crystal & system & theory & remark & ΣI_IR of their stretches (before the step, E ∥ surface normal) [km/mol] \\
\hline
α-cristobalite SiO2(101) with 4.9 single silanols per nm² & those unreacted O-H bonds that were held in place (5 per cell) around the step O-HfCl3* + H2S → O-HfCl2(SH)* + HCl (earlier: HfCl4 binds at O-H and loses Cl as HCl), 1.6 nm² cell & finite-field PBEsol & not checked against measurements; each bond is taken as a local mode & 162 \\